formula; case; method; remark; result
H/Si(100)-(2×1) with H-Si-Si-H dimers; "etch step (*O)(*Si)(*SiH)SiH + HCl(g) → (*Si)(*SiH)SiHCl + *OH (HCl breaking the Si-O back bond; O inserted in one of its back bonds), 1.18 nm² slab model"; transition-state theory on HSE06-D3(BJ)//r²SCAN+rVV10 with a ωB97M-V cluster correction; r2SCAN+rVV10 missed its lab check on barriers; "base-10 logarithm of the reaction rate in s⁻¹ per unoccupied site, starting from the gaseous reactant at 1 Torr and 25 °C -12.1; base-10 logarithm of the reaction rate in s⁻¹ per unoccupied site, starting from the gaseous reactant at 1 Torr and 250 °C -5.8; base-10 logarithm of the reaction rate in s⁻¹ per unoccupied site, starting from the gaseous reactant at 1 Torr and 600 °C -2.4; log10 of the rate constant in s⁻¹ for reaction from the adsorbed state at 25 °C -7.0; log10 of the rate constant in s⁻¹ for reaction from the adsorbed state at 250 °C 1.1; log10 of the rate constant in s⁻¹ for reaction from the adsorbed state at 600 °C 5.3"
OH-terminated α-cristobalite SiO2(101) (4.9 single silanols/nm²); "etch step (*O)SiF3 + H2O(g) → *OH + SiF3(OH)(g) (H2O breaking the last Si-O back bond; once the site has reacted with 2 HF), A = 1.63 nm² per surface cell"; transition-state theory on ωB97M-V//r²SCAN+rVV10; r2SCAN+rVV10 missed its lab check on barriers; "log10 of the rate per vacant site in s⁻¹ for barrier crossing from the gas phase, 1 Torr and 25 °C -11.0; log10 of the rate per vacant site in s⁻¹ for barrier crossing from the gas phase, 1 Torr and 250 °C -5.6; log10 of the rate per vacant site in s⁻¹ for barrier crossing from the gas phase, 1 Torr and 600 °C -2.6; log10 of the rate constant (s⁻¹) from the adsorbed state at 25 °C -9.2; log10 of the rate constant (s⁻¹) from the adsorbed state at 250 °C 0.1; log10 of the rate constant (s⁻¹) from the adsorbed state at 600 °C 5.1"